DFT results

We ran r2SCAN+rVV10 on Tl(0001) on MoSi2(001) (molybdenum disilicide structure) and found that its interface separation energy is 1.44 J m-2, its adhesion work (no more than twice the surface energy of the metal) is 0.94 J m-2, its contact angle θ is 0 deg and its interfacial separation is 2.27 angstrom.
When SiO$_2$/Si(001):Li_i, graded interface (0.42×10¹⁴/cm²) is calculated with DFT (r2SCAN) (remark: includes band bending; an idealized interface; this method failed its lab check), the electron potential energy step due to the dopant, SiO$_2$ side minus Si side is -0.83 eV.
We ran r2SCAN+rVV10 with HSE06 band edges on the rhombohedral molybdenum disulfide (0001)/tetragonal tin dioxide (101) interface and found that its valence band lineup (film measured from the substrate) is 2.32 eV and its conduction band lineup (film measured from the substrate) is 0.88 eV.
When the junction between β-(Al$_{0.125}$Ga$_{0.875}$)$_2$O$_3$ and β-AlGaO$_3$, (010) orientation, at the in-plane lattice constant of β-AlGaO$_3$ is calculated with a dielectric-dependent hybrid with spin–orbit coupling, the conduction band lineup (second layer measured from the first layer) is 0.890 eV, the computed band gap of the first layer is 5.470 eV and the computed band gap of the second layer is 6.405 eV.